DFT results

InGaZnO4 in a low-density amorphous state at 4.75 g/cm³, O atom (neighbours In at 2.09 Å (which has 4 O), In at 2.10 Å (5 O), In at 2.14 Å (5 O); 2.46 Å from the defect) at an O vacancy holding one H (charge +1; as H on metal; the missing O was bonded to 3 In; nearest metals In at 1.9 Å, In at 2.1 Å, In at 2.1 Å, Zn at 3.2 Å and Zn at 3.4 Å) by HSE06 on r²SCAN geometries (remark: such values missed their lab check; a learned potential made the glass) → ¹⁷O quadrupole coupling C_Q (eQV_zz/h) 4.49 MHz, asymmetry parameter of the nuclear quadrupole interaction 0.41
amorphous In-Ga-Zn-O (In:Ga:Zn = 5:1:3), O atom (bonded to 1 In, 1 Ga and 2 Zn; 2.75 Å from the defect) at interstitial H (charge +1; as a hydroxyl; nearest metals In at 2.3 Å, In at 2.5 Å, In at 2.6 Å, Ga at 2.6 Å and In at 3.2 Å) by LAK on r²SCAN geometries (remark: such values missed their lab check; a learned potential made the glass) → ¹⁷O quadrupole coupling C_Q (eQV_zz/h) 2.41 MHz
amorphous oxide of Ga and Zn in the atomic ratio 1:2, O atom (bonded to 2 Ga and 1 Zn; to 2 Ga and 2 Zn without the defect; 2.34 Å from the defect) at an O vacancy holding two H (charge 0; as two H on metals; the missing O was bonded to 1 Ga and 3 Zn; nearest metals Zn at 1.6 Å, Ga at 1.9 Å, Zn at 1.9 Å, Zn at 3.0 Å and Zn at 3.2 Å) by HSE06 on r²SCAN geometries (remark: such values missed their lab check; a learned potential made the glass; the sign means little, as η is near 1) → ¹⁷O quadrupole coupling C_Q (eQV_zz/h) 5.37 MHz
amorphous In-Ga-Zn-O (In:Ga:Zn = 1:3:2), O atom (bonded to 2 In and 1 Ga; 3.69 Å from the defect) at interstitial H (charge +1; as a hydroxyl; nearest metals Ga at 2.5 Å, In at 2.6 Å, Zn at 2.7 Å, Ga at 2.9 Å and Ga at 3.3 Å) by LAK on r²SCAN geometries (remark: such values missed their lab check; a learned potential made the glass) → ¹⁷O quadrupole coupling C_Q (eQV_zz/h) 4.19 MHz
amorphous In-Zn oxide (In:Zn = 1:3), O atom (bonded to 4 Zn at 1.94 to 2.32 Å), defect-free, quenched sample 4 by LAK on r²SCAN geometries (remark: such values missed their lab check; a learned potential made the glass) → ¹⁷O quadrupole coupling C_Q (eQV_zz/h) -2.09 MHz
amorphous In-Zn oxide (In:Zn = 1:5), O atom (bonded to 2 In and 3 Zn; 3.31 Å from the defect) at an O vacancy (charge 0; the missing O was bonded to 1 In and 3 Zn; nearest metals Zn at 1.7 Å, Zn at 1.8 Å, Zn at 2.1 Å, In at 2.2 Å and Zn at 2.9 Å) by r2SCAN meta-GGA (remark: such values missed their lab check; a learned potential made the glass; it may ionize in a larger cell; the sign means little, as η is near 1) → ¹⁷O quadrupole coupling C_Q (eQV_zz/h) -2.75 MHz, asymmetry parameter of the nuclear quadrupole interaction 0.90
amorphous In-Ga-Zn-O (In:Ga:Zn = 4:2:3), O atom (bonded to 2 In and 1 Zn at 1.94 to 2.16 Å), pristine structure from quench run 1 by r2SCAN meta-GGA (remark: such values missed their lab check; a learned potential made the glass; the sign means little, as η is near 1) → ¹⁷O quadrupole coupling C_Q (eQV_zz/h) 3.00 MHz, asymmetry parameter of the nuclear quadrupole interaction 0.92
amorphous In-Ga-Zn oxide (In:Ga:Zn = 3:1:2), O atom (bonded to 1 In and 2 Zn; to 2 In and 2 Zn without the defect; 2.76 Å from the defect) at interstitial H (charge -1; as a hydroxyl; nearest metals In at 2.7 Å, In at 2.8 Å, In at 2.8 Å, Ga at 2.9 Å and Zn at 3.3 Å) by LAK on r²SCAN geometries (remark: such values missed their lab check; a learned potential made the glass; it may ionize in a larger cell; metals trap two of the electrons, and in HSE06 such forms are almost never as stable as charge +1) → ¹⁷O quadrupole coupling C_Q (eQV_zz/h) 2.65 MHz
amorphous oxide of In and Zn in the atomic ratio 2:1, O atom (bonded to 3 In and 1 Zn; 3.95 Å from the defect) at interstitial H (charge +1; as a hydroxyl; nearest metals In at 2.6 Å, In at 2.6 Å, Zn at 2.7 Å, Zn at 2.8 Å and Zn at 3.0 Å) by r2SCAN meta-GGA (remark: such values missed their lab check; a learned potential made the glass; includes a lasting rearrangement of the glass; the sign means little, as η is near 1) → ¹⁷O quadrupole coupling C_Q (eQV_zz/h) 1.11 MHz, asymmetry parameter of the nuclear quadrupole interaction 0.92
amorphous oxide of Ga and Zn in the atomic ratio 1:5, O atom (bonded to 4 Zn at 1.93 to 2.07 Å), pristine structure from quench run 2 by r²SCAN with semicore states (remark: such values missed their lab check; a learned potential made the glass) → ¹⁷O quadrupole coupling C_Q (eQV_zz/h) -3.22 MHz
amorphous In-Ga-Zn-O (In:Ga:Zn = 2:2:1), O atom (bonded to 3 In at 2.06 to 2.10 Å), pristine structure from quench run 1 by HSE06 on r²SCAN geometries (remark: such values missed their lab check; a learned potential made the glass) → ¹⁷O quadrupole coupling C_Q (eQV_zz/h) 5.25 MHz
amorphous oxide of In and Ga in the atomic ratio 1:5, O atom (bonded to 1 In and 2 Ga; 2.70 Å from the defect) at interstitial H (charge -1; as a hydroxyl; nearest metals Ga at 2.5 Å, In at 2.6 Å, Ga at 2.7 Å, Ga at 3.0 Å and Ga at 3.1 Å) by LAK on r²SCAN geometries (remark: such values missed their lab check; a learned potential made the glass; metals trap two of the electrons, and in HSE06 such forms are almost never as stable as charge +1) → ¹⁷O quadrupole coupling C_Q (eQV_zz/h) 4.31 MHz
amorphous oxide of In and Ga in the atomic ratio 2:1, O atom (bonded to 3 In; 2.26 Å from the defect) at an O vacancy (charge +2; the missing O was bonded to 3 In and 1 Ga; nearest metals Ga at 2.1 Å, In at 2.2 Å, In at 2.6 Å, In at 2.6 Å and Ga at 3.3 Å) by r2SCAN meta-GGA (remark: such values missed their lab check; a learned potential made the glass) → ¹⁷O quadrupole coupling C_Q (eQV_zz/h) 5.91 MHz, asymmetry parameter of the nuclear quadrupole interaction 0.68
Ga2O3 in the amorphous state, O atom (bonded to 3 Ga at 1.86 to 1.95 Å) (the highest in coupling of 3 such), pristine structure from quench run 1 by r2SCAN meta-GGA (remark: such values missed their lab check; a learned potential made the glass) → ¹⁷O quadrupole coupling C_Q (eQV_zz/h) 6.23 MHz, asymmetry parameter of the nuclear quadrupole interaction 0.25
amorphous In-Ga-Zn-O (In:Ga:Zn = 3:2:1), O atom (neighbours In at 2.16 Å (which has 5 O), In at 2.17 Å (6 O), In at 2.28 Å (4 O), In at 2.59 Å (5 O); 3.4 Å from the defect) at an O vacancy (charge 0; the missing O was bonded to 2 In and 2 Ga; nearest metals In at 2.1 Å, In at 2.1 Å, Ga at 2.1 Å, Ga at 2.4 Å and In at 3.5 Å) by r2SCAN meta-GGA (remark: such values missed their lab check; a learned potential made the glass) → ¹⁷O quadrupole coupling C_Q (eQV_zz/h) 3.84 MHz, asymmetry parameter of the nuclear quadrupole interaction 0.32
amorphous In-Ga-Zn-O (In:Ga:Zn = 10:1:1), O atom (bonded to 3 In and 1 Zn at 2.11 to 2.16 Å), pristine structure from quench run 1 by r2SCAN meta-GGA (remark: such values missed their lab check; a learned potential made the glass) → ¹⁷O quadrupole coupling C_Q (eQV_zz/h) 1.76 MHz, asymmetry parameter of the nuclear quadrupole interaction 0.04
amorphous oxide of In and Ga in the atomic ratio 1:1, O atom (bonded to 2 In and 1 Ga; to 3 In and 1 Ga without the defect; 1.46 Å from the defect) at interstitial H (charge +1; as a hydroxyl; nearest metals Ga at 2.4 Å, In at 2.7 Å, Ga at 2.8 Å, In at 2.9 Å and In at 3.1 Å) by LAK on r²SCAN geometries (remark: such values missed their lab check; a learned potential made the glass; includes a lasting rearrangement of the glass) → ¹⁷O quadrupole coupling C_Q (eQV_zz/h) 2.33 MHz
amorphous In-Ga-Zn-O (In:Ga:Zn = 3:1:1), O atom (bonded to 2 In, 1 Ga and 1 Zn; 2.84 Å from the defect) at interstitial H (charge -1; as H on metal; nearest metals In at 1.8 Å, Ga at 1.9 Å, In at 2.8 Å, In at 3.0 Å and In at 3.2 Å) by HSE06 on r²SCAN geometries (remark: such values missed their lab check; a learned potential made the glass; usually not the lowest form at this charge) → ¹⁷O quadrupole coupling C_Q (eQV_zz/h) -2.48 MHz
amorphous In-Ga-Zn-O (In:Ga:Zn = 2:3:1), O atom (bonded to 1 In, 2 Ga and 1 Zn; 3.40 Å from the defect) at interstitial H (charge +1; as a hydroxyl; nearest metals Ga at 2.6 Å, In at 2.6 Å, Ga at 2.7 Å, In at 2.8 Å and In at 3.0 Å) by LAK on r²SCAN geometries (remark: such values missed their lab check; a learned potential made the glass) → ¹⁷O quadrupole coupling C_Q (eQV_zz/h) 3.21 MHz
amorphous Ga-Zn oxide (Ga:Zn = 5:1), O atom (bonded to 3 Ga; to 2 Ga without the defect; 2.97 Å from the defect) at an O vacancy (charge 0; the missing O was bonded to 3 Ga; nearest metals Ga at 1.4 Å, Ga at 1.5 Å, Ga at 2.1 Å, Ga at 3.2 Å and Ga at 3.3 Å) by HSE06 on r²SCAN geometries (remark: such values missed their lab check; a learned potential made the glass) → ¹⁷O quadrupole coupling C_Q (eQV_zz/h) 6.36 MHz
amorphous In-Ga-Zn-O (In:Ga:Zn = 2:1:1), O atom (bonded to 2 Ga and 1 Zn at 1.79 to 2.00 Å), pristine structure from quench run 7 by LAK on r²SCAN geometries (remark: such values missed their lab check; a learned potential made the glass) → ¹⁷O quadrupole coupling C_Q (eQV_zz/h) 3.42 MHz
amorphous In-Ga-Zn oxide (In:Ga:Zn = 1:1:4), O atom (bonded to 1 Ga and 2 Zn; 3.35 Å from the defect) at an O vacancy holding one H (charge +1; as H on metal; the missing O was bonded to 1 In and 3 Zn; nearest metals Zn at 1.7 Å, Zn at 1.9 Å, In at 2.2 Å, Zn at 2.5 Å and Ga at 3.6 Å) by HSE06 on r²SCAN geometries (remark: such values missed their lab check; a learned potential made the glass) → ¹⁷O quadrupole coupling C_Q (eQV_zz/h) 5.07 MHz
amorphous In-Ga-Zn-O (In:Ga:Zn = 5:1:6), O atom (bonded to 1 In and 3 Zn; 2.56 Å from the defect) at interstitial H (charge -1; as H on metal; nearest metals In at 1.9 Å, Zn at 1.9 Å, Zn at 3.0 Å, In at 3.1 Å and In at 3.3 Å) by r2SCAN meta-GGA (remark: such values missed their lab check; a learned potential made the glass; usually not the lowest form at this charge) → ¹⁷O quadrupole coupling C_Q (eQV_zz/h) -1.53 MHz, asymmetry parameter of the nuclear quadrupole interaction 0.28
amorphous In-Ga-Zn oxide (In:Ga:Zn = 4:1:1), O atom (bonded to 3 In at 2.10 to 2.15 Å), defect-free, quenched sample 1 by LAK on r²SCAN geometries (remark: such values missed their lab check; a learned potential made the glass) → ¹⁷O quadrupole coupling C_Q (eQV_zz/h) 5.23 MHz
amorphous oxide of In and Zn in the atomic ratio 1:2, O atom (bonded to 3 Zn; to 1 In and 3 Zn without the defect; 2.94 Å from the defect) at an O vacancy holding one H (charge +1; as H on metal; the missing O was bonded to 1 In and 2 Zn; nearest metals Zn at 1.9 Å, In at 2.0 Å, Zn at 2.0 Å, In at 3.2 Å and Zn at 3.3 Å) by r2SCAN meta-GGA (remark: such values missed their lab check; a learned potential made the glass) → ¹⁷O quadrupole coupling C_Q (eQV_zz/h) 3.47 MHz, asymmetry parameter of the nuclear quadrupole interaction 0.17
amorphous In-Ga-Zn oxide (In:Ga:Zn = 1:1:2), O atom (bonded to 1 Ga and 3 Zn at 1.89 to 2.07 Å), defect-free, quenched sample 5 by r²SCAN with semicore states (remark: such values missed their lab check; a learned potential made the glass) → ¹⁷O quadrupole coupling C_Q (eQV_zz/h) -2.89 MHz
In2O3 in the amorphous state, O atom (bonded to 4 In; to 3 In without the defect; 3.71 Å from the defect) at interstitial H (charge -1; as a hydroxyl; nearest metals In at 2.6 Å, In at 2.7 Å, In at 3.0 Å, In at 3.2 Å and In at 3.2 Å) by r2SCAN meta-GGA (remark: such values missed their lab check; a learned potential made the glass; it may ionize in a larger cell; metals trap two of the electrons, and in HSE06 such forms are almost never as stable as charge +1; includes a lasting rearrangement of the glass) → ¹⁷O quadrupole coupling C_Q (eQV_zz/h) 2.72 MHz, asymmetry parameter of the nuclear quadrupole interaction 0.81